Calculated properties

SnS2, O substituting for S in a sheet, 1 in 24 / DFT-r2SCAN / electron affinity 5.16 eV
CaRuPb2O6 (space group P21/c) / DFT-PBEsol / density of states within about 0.4 eV of the Fermi level 0.386 states/eV per atom / spin polarisation near the Fermi level 10.56 % / largest spin moment on one atom 0.867 μB